Computed values

WC gives a 2D sheet of CdHgZn$_{2}$Cl$_{8}$ an ionization potential (IP) of 7.58 eV.